CaGa2, slab cut parallel to the (10-10) plane, about 8 Å thick, with tin in place of the outermost gallium | r²SCAN (remark: doubtful) | density of states N(E) averaged over approximately EF ± 0.2 eV 0.491 states/eV per atom
In (1 1 0) in No. 229, 13.4 Å thick | PBE (remark: doubtful) | density of states N(E) averaged over approximately EF ± 0.2 eV 0.532 states/eV per atom
Si2CGe (10-10) in No. 186, 14.7 Å thick | PBE+D3(BJ) | density of states N(E) averaged over approximately EF ± 0.2 eV 0.225 states/eV per atom
HfTiSi4 in Amm2, (010) surface, 3.6 Å film | PBE | density of states N(E) averaged over approximately EF ± 0.2 eV 0.909 states/eV per atom
Ta2NbGe6 (0 0 1) in No. 21, 6.8 Å thick | vdW-DF-cx | density of states N(E) averaged over approximately EF ± 0.2 eV 0.935 states/eV per atom
TaNi3 in Pmmn | vdW-DF-cx | density of states N(E) averaged over approximately EF ± 0.2 eV 0.611 states/eV per atom
WSiC2 in No. 156 | LDA | density of states N(E) averaged over approximately EF ± 0.2 eV 0.261 states/eV per atom | Fermi-surface average of vF 4.671 10⁵ m/s
MoFe2B4 (0 0 1) in No. 71, 18.9 Å thick | PBE | density of states N(E) averaged over approximately EF ± 0.2 eV 0.505 states/eV per atom | spin polarization P close to the Fermi level -55.18 % | maximum spin magnetic moment on a single atom 1.735 μB
ThCr2Si2-type BaFe2As2 (1 0 1), 7.5 Å thick | PBE (remark: doubtful) | density of states N(E) averaged over approximately EF ± 0.2 eV 1.060 states/eV per atom
HfVSe4 (0 0 1) in No. 14, 11.9 Å thick | PBEsol | density of states N(E) averaged over approximately EF ± 0.2 eV 0.446 states/eV per atom | spin polarization P close to the Fermi level 85.89 % | maximum spin magnetic moment on a single atom 1.337 μB
Ta3Mo3N4 in No. 99 | PBE | density of states N(E) averaged over approximately EF ± 0.2 eV 0.335 states/eV per atom
GaBi, slab cut parallel to the (110) plane, approximately 13 Å thick | SCAN (remark: doubtful) | density of states N(E) averaged over approximately EF ± 0.2 eV 0.051 states/eV per atom
WC-type NbN in P-6m2, (11-20) surface, 5.9 Å film | PBE+SOC | density of states N(E) averaged over approximately EF ± 0.2 eV 0.619 states/eV per atom
Cr3TaCN3 (11-20) in No. 156, 6.9 Å thick | PBE (remark: doubtful) | density of states N(E) averaged over approximately EF ± 0.2 eV 0.684 states/eV per atom
WP2 in C2/m, (100) surface, 11.2 Å film | optB88-vdW | density of states N(E) averaged over approximately EF ± 0.2 eV 0.470 states/eV per atom
ThTl3, slab cut parallel to the (111) plane, about 11 Å thick, with lutetium in place of the outermost thorium | LDA (remark: doubtful) | density of states N(E) averaged over approximately EF ± 0.2 eV 0.715 states/eV per atom
PdNiGeSi in No. 11 | PBEsol | density of states N(E) averaged over approximately EF ± 0.2 eV 0.344 states/eV per atom
PtSi, (010) film, about 7 Å thick, with Co for the outermost Pt | PBEsol | density of states N(E) averaged over approximately EF ± 0.2 eV 0.621 states/eV per atom | spin polarization P close to the Fermi level -14.31 % | maximum spin magnetic moment on a single atom 0.140 μB
Ti2Ag, slab cut parallel to the (001) plane, approximately 12 Å thick | LDA | density of states N(E) averaged over approximately EF ± 0.2 eV 1.593 states/eV per atom
AlCu, slab cut parallel to the (11-20) plane, ~8 Å thick ({110} of the parent cubic lattice), outermost Cu replaced by Rh | PBEsol (remark: doubtful) | density of states N(E) averaged over approximately EF ± 0.2 eV 0.419 states/eV per atom
Ga2NP in No. 156 | PBEsol | density of states N(E) averaged over approximately EF ± 0.2 eV 0.085 states/eV per atom
TiTaSi4 in P2/c, (001) surface, 4.1 Å film | PBEsol | density of states N(E) averaged over approximately EF ± 0.2 eV 0.629 states/eV per atom
Co2NiSi6 (1 0 0) in No. 71, 7.5 Å thick | PBE | density of states N(E) averaged over approximately EF ± 0.2 eV 0.530 states/eV per atom
CuAl2-type Zr2Rh (1 0 1), 6.3 Å thick | r²SCAN | density of states N(E) averaged over approximately EF ± 0.2 eV 1.206 states/eV per atom